First-principles data

barium and tantalum co-doped Hf0.5Zr0.5O2, antipolar orthorhombic phase (Pbca), at 6.25% and 12.5% of cation sites, respectively, σ = 0, single SQS configuration, Hf13Zr13Ta4Ba2O64 by r2SCAN+rVV10 => average Bader charge per Ta atom 3.02 e, average Bader charge per Hf atom 2.73 e, average Bader charge per Zr atom 2.68 e, average Bader charge per Ba atom 1.53 e, average Bader charge per O atom -1.34 e
tetragonal (P42/nmc) ZrO2 with Mg on 6.25% of the cation sites and Ta on 12.5% of the cation sites, stress-free, one quasi-random Zr26Ta4Mg2O64 cell by r2SCAN+rVV10 => average Bader charge per Ta atom 3.03 e, average Bader charge per Zr atom 2.69 e, average Bader charge per Mg atom 1.77 e, average Bader charge per O atom -1.34 e
monoclinic (P21/c) HfO2 with Sr on 3.12% of the cation sites and Ta on 6.25% of the cation sites, stress-free, one quasi-random Hf29Ta2SrO64 cell by r2SCAN+rVV10 => average Bader charge per Ta atom 3.04 e, average Bader charge per Hf atom 2.72 e, average Bader charge per Sr atom 1.58 e, average Bader charge per O atom -1.35 e